DFT results

HSE06 run on SrMgPd2 (space group R-3m) (remark: without LO-TO splitting) finished: top zone-centre optical mode = 271 1/cm
PBEsol0 run on SiO2 (space group C2221), +3% uniaxial strain along [001] finished: calculated band gap Eg = 8.11 eV; vs measured: unstrained SiO2 (hexagonal, P3121): band gap = 8.9 eV (direct)
HSE06 run on SrLi2SiSSe3 (space group Cm) finished: calculated Eg^dir = 3.012 eV, mh* (harmonic average over directions) = 0.653 m_e
SevenNet-0 (machine-learned potential) run on ScNi4Ga (space group Cmmm) finished: shear modulus (VRH average) = 61.41 GPa, aggregate Young's modulus Y (VRH) = 162.6 GPa, νH = 0.324, longitudinal sound velocity vl (polycrystalline) = 5.721 km s⁻¹, speed of sound (shear waves, polycrystal) = 2.919 km s⁻¹, Debye temperature (elastic) = 409.8 K
HSE06 run on La2PdCuGe2 (space group P-6m2), pressure: 3 GPa (remark: without LO-TO splitting) finished: top zone-centre optical mode = 231 1/cm
r²SCAN run on Sr4IrRu (space group P4/mmm) finished: average volume per atom = 31.4 A^3/atom
HSE06 run on YAgOSe (space group P4/nmm), lattice parameters set to LaAgOSe values finished: calculated Eg^dir = 1.673 eV
GGA-PBEsol run on Sc4Ag4AlGa3 (space group Imm2) finished: E_f = -0.47 eV/atom
PET-OMAD-S (machine-learned potential) run on Sc2AgSi2 (space group P4/mbm) finished: average volume per atom = 17.2 A^3/atom
MACE-MPA-0 (machine-learned potential) run on ZnPSe (space group Pmn21) finished: incompressibility = 48 GPa
HSE12 run on K3BrI2 (space group P-3m1) finished: average volume per atom = 42.4 A^3/atom
SG4 run on InGa5NPAs4 (space group Pmm2) finished: E_f = -0.22 eV/atom